Calculated properties

[DFT (LDA)] Sc4ZrRu5 (space group P4/mmm), (110) surface, 9.0 Å film: density of electronic states g(E) within roughly 0.2 eV on either side of the Fermi level = 1.020 states/eV per atom
[DFT-HSE06] rhombohedral NaTmS2 (space group R-3m), (11-20) surface, t_film = 3.9 Å: largest on-site spin moment = 1.955 μ_B
[DD-r2SCANH] orthorhombic Fe2ZrO5 (space group Cmcm), neutral Zr-on-Fe antisite defect (ZrFe), 48-atom supercell: calculated largest gap near EF = 1.978 eV, calculated E_LUMO − E_HOMO = 0.227 eV, net μ_spin per cell = 4 μ_B, largest on-site spin moment = 4.069 μ_B
[OFR2] trigonal Mo2Al (space group P-3m1), neutral Al-on-Mo antisite defect (AlMo), 27-atom supercell, Al-rich conditions (remark: doubtful: it includes the strain energy of another functional's geometry): E_form = -0.22 eV
[DFT-r2SCAN] monoclinic CuBSSe (space group Cc), (010) surface, t_film = 3.6 Å: conduction band minimum below the vacuum level = 3.78 eV
[EAM (force field)] tetragonal TiFe2Al5 (space group I4/mmm), (100) surface, t_film = 9.8 Å: γ_surf = 1.20 J m-2
[DFT-r2SCAN] tetragonal MgSc3Pd12 (space group P4/mmm), neutral Mg-on-Pd antisite defect (MgPd) (site 1 of 5), 32-atom supercell: density of electronic states g(E) within roughly 0.4 eV on either side of the Fermi level = 0.587 states/eV per atom
[DFT-r2SCAN] BaLa2Se3 (space group P-3m1), neutral Se vacancy (next to 3 Ba and 3 La), 24-atom cell: mean radial shift ⟨Δr⟩ of the defect's first neighbours (negative if inward) = 0.015 Å, largest displacement of a host atom = 0.042 Å
[SevenNet-l3i5 (machine-learned potential)] half-Heusler MnPtSn: longitudinal sound velocity vl (polycrystalline) = 3.647 km/s, speed of sound (shear waves, polycrystal) = 1.507 km/s, θD from the mean sound velocity = 186.8 K
[TASK] orthorhombic Mg3Ga2Al (space group Ibam), (010) surface, t_film = 7.1 Å: calculated band gap = 0.00 eV
[DFT-PBEsol] tetragonal Sc5Ru4In (space group P4/mmm), (101) surface, t_film = 9.4 Å: work function Φ = 3.67 eV
[DFT-r2SCAN] HfNi4Al3 (space group R-3m), Zn substituting for Al (8-fold site), 1 in 12: a-axis length = 4.157 Å, unit cell dimension c = 20.57 Å, doped-site bond distance d_avg, averaged over the 8 nearest neighbours = 2.547 Å, lattice volume change on a per-atom basis = -0.039 %
[r2SCAN+SOC] trigonal HgGeS (space group P3m1), (11-20) surface, t_film = 7.1 Å: ionization energy = 5.52 eV
[DFT-r2SCAN] Mg2Ir3Zn3 (space group Amm2), neutral Zn vacancy (12-fold site), 24-atom cell, from the pure elements: E_form = 2.72 eV
[DFT-r2SCAN] monoclinic AgPd7 (space group C2/m): cell volume per atom = 15.2 Å3/atom
[HISS] orthorhombic MgHN (space group Ama2), (110) surface, t_film = 5.3 Å: ionization energy = 5.55 eV